Bi4S3Te3 (space group P-1), neutral Bi vacancy (site 1 of 2), 30-atom cell by PBE+D3(BJ) => M_tot per cell 1 Bohr magnetons, max. atomic spin moment m_s 0.269 Bohr magnetons
AlGaP2 (space group P-4m2, no. 115), V_Ga (q = 0), cell size N_atoms = 32 by DFT-PBEsol (remark: doubtful: the moment doesn't fit the electron count, so bands are partly filled on this k-mesh) => M_tot per cell 1.889 Bohr magnetons, max. atomic spin moment m_s 0.161 Bohr magnetons
BiLi2NbO6 (space group R3, no. 146), Sn_Bi, 1 out of 4 by DFT-PBEsol => M_tot per cell 0.993 Bohr magnetons, max. atomic spin moment m_s 0.086 Bohr magnetons
fluorite-type strontium fluoride, S_F, 1 out of 16 by DFT-PBEsol => M_tot per cell 1 Bohr magnetons, max. atomic spin moment m_s 0.420 Bohr magnetons
Ge3N8Si3 (space group R3, no. 146), V_N (q = 0) (next to 1 Ge and 2 Si), cell size N_atoms = 28 by optB86b-vdW => M_tot per cell 0.999 Bohr magnetons, max. atomic spin moment m_s 0.192 Bohr magnetons
S2Se4Sn3 (space group P3m1, no. 156), Cl_S (site 2 of 2), 25% Cl substitution by RPBE+D3(BJ) (remark: doubtful) => M_tot per cell 0.277 Bohr magnetons, max. atomic spin moment m_s 0.113 Bohr magnetons
Tl2SiF6 (space group Fm-3m), Hg substituting for Tl, 1 in 8 by DFT-PBEsol => M_tot per cell 0.999 Bohr magnetons, max. atomic spin moment m_s 0.519 Bohr magnetons
GeHfO8Zr2 (space group Pm, no. 6), Sc_Zr (site 1 of 2), 1 out of 4 by DFT-PBEsol => M_tot per cell 1 Bohr magnetons, max. atomic spin moment m_s 0.232 Bohr magnetons
SnGe3Si2N8 (space group Pm), neutral Ge vacancy (site 3 of 3), 28-atom cell by DFT (LDA) => M_tot per cell 4 Bohr magnetons, max. atomic spin moment m_s 1.045 Bohr magnetons
HfS8Sn3 (space group R-3m, no. 166), P_S (next to 3 Sn), 1 out of 32 by DFT-r2SCAN => M_tot per cell 1 Bohr magnetons, max. atomic spin moment m_s 0.394 Bohr magnetons
sodium iodide (NaI) (space group Fm-3m, no. 225), H_i (q = 0), cell size N_atoms = 32 by DFT (LDA) => M_tot per cell 1 Bohr magnetons, max. atomic spin moment m_s 0.503 Bohr magnetons
Ga5InP5Sb (space group P3m1, no. 156), P_Ga (q = 0) (site 4 of 5), cell size N_atoms = 36 by PBEsol+D3 (remark: doubtful) => M_tot per cell 0.279 Bohr magnetons, max. atomic spin moment m_s 0.012 Bohr magnetons
HfO6Pb2Ti (space group Amm2, no. 38), Nb_Hf, 1 out of 4 by DFT-PBE (remark: doubtful) => M_tot per cell 0.327 Bohr magnetons, max. atomic spin moment m_s 0.076 Bohr magnetons
Li6O2ClBr (space group P4/mmm), Ni substituting for Li (site 2 of 3), 1 in 18 by r2SCAN+rVV10 => M_tot per cell 1 Bohr magnetons, max. atomic spin moment m_s 0.780 Bohr magnetons
Mo4S4SeTe3 (space group P3m1, no. 156), vanadium replacing Mo (next to 6 S), 25% V substitution by PBE+D3(BJ) (remark: doubtful: the moment doesn't fit the electron count, so bands are partly filled on this k-mesh) => M_tot per cell 0.690 Bohr magnetons, max. atomic spin moment m_s 0.699 Bohr magnetons
In4Ga3AlN8 (space group P3m1), Zn substituting for In (site 2 of 4), 1 in 12 by DFT-PBEsol (remark: doubtful) => M_tot per cell 0.046 Bohr magnetons, max. atomic spin moment m_s 0.007 Bohr magnetons
Mo2S2SeTe (space group P3m1), Al substituting for Mo (site 4 of 4), 1 in 12 by DFT-HSE06 (remark: doubtful) => M_tot per cell 0.500 Bohr magnetons, max. atomic spin moment m_s 0.166 Bohr magnetons
cesium sodium yttrium fluoride (Cs2NaYF6) (space group Fm-3m, no. 225), S_F, 16.7% S substitution by DFT-PBE => M_tot per cell 1 Bohr magnetons, max. atomic spin moment m_s 0.682 Bohr magnetons
LiNaNb2O6 (space group R3, no. 146), Na_Nb (q = 0) (site 2 of 2), cell size N_atoms = 40 by DFT-PBEsol => M_tot per cell 3.999 Bohr magnetons, max. atomic spin moment m_s 0.603 Bohr magnetons
CdPtF6 (space group R-3), Ga substituting for Cd, 1 in 4 by LAK (remark: doubtful) => M_tot per cell 1 Bohr magnetons
MnBi2S2Te2 (space group R3m), Sn substituting for Bi (next to 6 S), 12.5% Sn by rev-vdW-DF2 => M_tot per cell 18.99 Bohr magnetons, max. atomic spin moment m_s 4.142 Bohr magnetons
manganese(II) selenide (MnSe) (space group R-3m, no. 166), Sb_Mn, 1 out of 14 by DFT-PBE => M_tot per cell 4.053 Bohr magnetons, max. atomic spin moment m_s 4.064 Bohr magnetons
Mg6S3SeTe2 (space group Pmm2), neutral Mg vacancy (site 5 of 6), 24-atom cell by PBEsol+D3(BJ) (remark: doubtful: the moment doesn't fit the electron count, so bands are partly filled on this k-mesh) => M_tot per cell 0.864 Bohr magnetons, max. atomic spin moment m_s 0.180 Bohr magnetons
manganese aluminum oxide spinel, V_O (q = 0), cell size N_atoms = 28 by DFT-r2SCAN => M_tot per cell 0.000 Bohr magnetons, max. atomic spin moment m_s 4.459 Bohr magnetons